slab model of the monoclinic HfO$_{2}$ ($\bar{1}$11) surface (P21/c, free-standing, 6 cation layers), clean surfaces, 1 Be substituting for Hf and 1 O vacancy per 44 Å² cell, dopants in the surface cation layer
functional: one-shot HSE06 on r2SCAN+rVV10 orbitals and geometries
remark: the same calculation in r2SCAN+rVV10 missed its lab check
segregation energy from the film's middle (negative if favorable): -2.032 eV per Be